crystal; space group; functional; result
CuNb5; P4/mmm, tetragonal; r2SCAN meta-GGA; mean atomic volume 17.0 Å³/atom
PuTe; Pm-3m; r2SCAN+rVV10; "unscreened free-carrier plasma energy ħω_p 2.03 eV; lowest-energy plasmon 14.98 eV; total solar absorptance of an opaque surface 65 %; daylight transmission at 10 nm thickness 49 %; mean interband ε″ (800–2500 nm) 13"
CrMn2Te4; Imma, orthorhombic; r2SCAN+rVV10; on-site magnetic moment m_Cr 3.63 μB
MoSiZr; Pmmn, orthorhombic; r2SCAN meta-GGA; "ħω_p 3.81 eV; r.m.s. Fermi speed 4.34 ×10⁵ m/s; ρλ 15.5 ×10⁻¹⁶ Ω m²; smallest principal plasma frequency 2.56 eV; ωp,max 4.33 eV; product of resistivity and electron mean free path along the most favourable axis 12.0 ×10⁻¹⁶ Ω m²"
HgOSeSr; P63mc, hexagonal; r2SCAN meta-GGA; "shortest Hg–O distance 2.17 angstrom; shortest Sr–O distance 2.47 angstrom; shortest Hg–Se distance 2.69 angstrom"
AuCu4Ho; F-43m, cubic; r2SCAN meta-GGA; "wavelength of the reflectance dip 640 nm; R_min at the reflectivity dip 39 %"
Sc3Y; Imm2, orthorhombic; r2SCAN meta-GGA; net magnetization 0.67 μB per atom
Si2V5W; P-4m2, tetragonal; r2SCAN meta-GGA; g(EF) 1.13 per eV per atom